| crystal | system | method | closest Cl···Ge contact, Cl of the molecule to Ge of the surface [Å] |
|---|---|---|---|
| Ge(100)-p(2×2) (bare surface, buckled dimers) | SiHCl3 adsorbed, 1.28 nm² supercell | r2SCAN+rVV10 | 2.95 |